Computed values

| crystal | symmetry | case | theory | remark | result |
|---|---|---|---|---|---|
| AuCrSnSe3 | Cmcm | at 300 K | r2SCAN | - | median free path (heat carriers) 36 nm; median speed (heat carriers) 1.6 km/s; median lifetime (heat carriers) 22 ps |
| Ag6Te2Se | C2/m | - | HSE06 + spin-orbit coupling | - | undoped Seebeck coefficient (third, 300 K) 104 μV/K; undoped Seebeck coefficient (third, 600 K) -7 μV/K; undoped Seebeck coefficient (third, 900 K) -24 μV/K |
| TmP5 | P2_1/m | electron carriers | r2SCAN + spin-orbit coupling | The undoped crystal's own electrons and holes change the coefficient by 10 μV/K or more up to 10¹⁹ per cm³ at 600 K and up to 10¹⁹ at 900 K, and the second set's often at heavier doping and lower temperature too. Those values hang on the gap, and on giving electrons and holes the same relaxation time. r2SCAN usually makes a gap too narrow. In the DFT code and without spin-orbit coupling, HSE06 gives these bands a gap of 0.69 eV | Seebeck coefficient at 300 K (doping 1e+18 per cm³) -436 μV/K; Seebeck coefficient at 300 K (doping 1e+19 per cm³) -242 μV/K; Seebeck coefficient at 300 K (doping 1e+20 per cm³) -77 μV/K |
| InSbSe | Pm | at 600 K | r2SCAN+rVV10 | - | frequency below which heat is carried (50%) 31 cm-1; frequency below which heat is carried (90%) 71 cm-1 |
| TlCdBr3 | Pnma | - | r2SCAN and r2SCAN+rVV10 | - | electronic permittivity 4.56; ionic permittivity 9.56; refractive index 2.14; birefringence 0.003; reflectance below the gap 0.131; electronic polarisability 19.1 Å³ per formula unit |
| Ba2ZnAsN | P21/m | - | r2SCAN + spin-orbit coupling | The undoped crystal's own electrons and holes change the coefficient by 10 μV/K or more up to 10¹⁸ per cm³ at 900 K, and the second set's often at heavier doping and lower temperature too. Those values hang on the gap, and on giving electrons and holes the same relaxation time. r2SCAN usually makes a gap too narrow. HSE06 gives these bands a gap of 1.31 eV | undoped Seebeck coefficient with scattering by density of states (600 K) 595 μV/K; undoped Seebeck coefficient with scattering by density of states (900 K) 412 μV/K |
| Ba2CuTeO6 | P-1 | - | r2SCAN | - | vibrational free energy (50 K) 56 meV/atom; vibrational free energy (100 K) 53 meV/atom; vibrational free energy (200 K) 40 meV/atom; vibrational free energy (298 K) 19 meV/atom; vibrational free energy (600 K) -85 meV/atom; vibrational free energy (1000 K) -279 meV/atom |
| Nb2(PO4)3 | C2/c | - | r2SCAN | - | mean on site force constant (Nb) 487 N/m; mean on site force constant (P) 918 N/m; mean on site force constant (O) 328 N/m |
| SrLaCuSe3 | Cmcm | - | r2SCAN and r2SCAN+rVV10 | - | electronic permittivity 6.63; ionic permittivity 7.45; refractive index 2.58; birefringence 0.176; reflectance below the gap 0.194; electronic polarisability 24.4 Å³ per formula unit |
| Y2O2Se | P-3m1 | - | r2SCAN | - | calculated least direct gap 2.90 eV |
| Ag2GeS3 | Cmc2_1 | - | r2SCAN | without LO-TO splitting | highest zone-center phonon frequency 415 cm⁻¹ |
| Lu6RuO12 | R-3 | at 600 K | r2SCAN | - | median free path (heat carriers) 15 nm; median speed (heat carriers) 2.5 km/s; median lifetime (heat carriers) 4.2 ps |
| Ba3ZnTa2O9 | P-3m1 | - | r2SCAN | - | rms displacement at 298 K (O, c) 0.084 Å; rms displacement at 298 K (O, perpendicular to c) 0.084 Å |
| BaTe2 | I4/mcm | - | r2SCAN + spin-orbit coupling | The undoped crystal's own electrons and holes change the coefficient by 10 μV/K or more up to 10¹⁸ per cm³ at 600 K and up to 10¹⁹ at 900 K, and the second set's often at heavier doping and lower temperature too. Those values hang on the gap, and on giving electrons and holes the same relaxation time. r2SCAN usually makes a gap too narrow. HSE06 gives these bands a gap of 1.06 eV | undoped Seebeck coefficient (a, 600 K) -23 μV/K; undoped Seebeck coefficient (a, 900 K) -20 μV/K; undoped Seebeck coefficient (c, 600 K) -46 μV/K; undoped Seebeck coefficient (c, 900 K) -39 μV/K |
| Lu3AlO6 | R-3 | holes | r2SCAN + spin-orbit coupling | The holes are so heavy that they may hop rather than move in bands, which the calculation assumes | Seebeck coefficient at 900 K (doping 1e+18 per cm³) 850 μV/K; Seebeck coefficient at 900 K (doping 1e+19 per cm³) 651 μV/K; Seebeck coefficient at 900 K (doping 1e+20 per cm³) 453 μV/K; Seebeck coefficient at 900 K (doping 1e+21 per cm³) 255 μV/K |
| Ca11Al14O32 | C2 | - | r2SCAN | signs depend on the cell's orientation | piezoelectric stress coefficient (e34) -0.19 C/m²; piezoelectric stress coefficient (e36) -0.01 C/m² |
| NaSrCrF6 | P2_1/c | - | r2SCAN+U | - | highest phonon frequency 624 cm-1; mean phonon frequency 265 cm-1; Debye temperature of the mean phonon frequency 508 K; widest phonon gap 84 cm-1; zero point energy 49.3 meV/atom; isochoric specific heat at 298 K 0.690 J/(g K) |
| BiFeSbO6 | P312 | - | r2SCAN+U | - | rms displacement at 298 K (Bi, c) 0.065 Å; rms displacement at 298 K (Bi, perpendicular to c) 0.069 Å; rms displacement at 298 K (Fe, c) 0.081 Å; rms displacement at 298 K (Fe, perpendicular to c) 0.062 Å; rms displacement at 298 K (Sb, c) 0.068 Å; rms displacement at 298 K (Sb, perpendicular to c) 0.056 Å |
| Li2HgGeSe4 | I-42m | - | r2SCAN+rVV10 | - | rms displacement at 298 K (Se, c) 0.131 Å; rms displacement at 298 K (Se, perpendicular to c) 0.127 Å |
| K5ThF9 | Cmc2_1 | - | r2SCAN | - | mean phonon frequency (K) 134 cm-1; mean phonon frequency (Th) 128 cm-1; mean phonon frequency (F) 227 cm-1 |
| Ag2BiInS4 | Pmn2_1 | 300 K | r2SCAN+rVV10 | - | frequency below which heat is carried (50%) 22 cm-1; frequency below which heat is carried (90%) 162 cm-1 |
| C6H14AgClN2O4 | P2_1/m | - | r2SCAN and r2SCAN+rVV10 | - | highest polar longitudinal frequency 3480 cm-1 |
| Cu3Au-type VPt3 | - | 300 K | r2SCAN | - | frequency below which heat is carried (50%) 75 cm-1; frequency below which heat is carried (90%) 150 cm-1 |
| K2Li(NH2)3 | P42/m | - | r2SCAN | - | highest polar longitudinal frequency 3456 cm-1 |